DFT results

Within r2SCAN+rVV10, Na4BaCl6 [Cmcm] is found to have a one-dimensional rms displacement of Na atoms at 0 K of 0.072 Å, a one-dimensional rms displacement of Ba atoms at 0 K of 0.044 Å and a one-dimensional rms displacement of Cl atoms at 0 K of 0.062 Å.
N-type carriers in SrAg6F8 [R-3, No. 148] was studied in r2SCAN + spin-orbit coupling (remark: The undoped crystal's own electrons and holes change the coefficient by 10 μV/K or more up to 10¹⁸ per cm³ at 900 K, and the second set's often at heavier doping and lower temperature too. Those values hang on the gap, and on giving electrons and holes the same relaxation time. r2SCAN usually makes a gap too narrow. HSE06 gives these bands a gap of 2.39 eV), where its peak thermoelectric power factor per relaxation time at 300 K equals 3.2 ×10¹⁰ W/(m K² s), its peak thermoelectric power factor per relaxation time at 600 K equals 8.9 ×10¹⁰ W/(m K² s) and its peak thermoelectric power factor per relaxation time at 900 K equals 16 ×10¹⁰ W/(m K² s).
trigonal Te was studied in r2SCAN+rVV10 and r2SCAN, where its Tr(ε_∞)/3 equals 32.78. In the lab, it shows an electronic permittivity of 39.5 (trigonal, along c).
N-type carriers in KAuSe [Cmcm, No. 63] was studied in HSE06 + spin-orbit coupling, where its peak thermoelectric power factor per relaxation time at 300 K equals 4.7 ×10¹⁰ W/(m K² s), its peak thermoelectric power factor per relaxation time at 600 K equals 21 ×10¹⁰ W/(m K² s) and its peak thermoelectric power factor per relaxation time at 900 K equals 46 ×10¹⁰ W/(m K² s).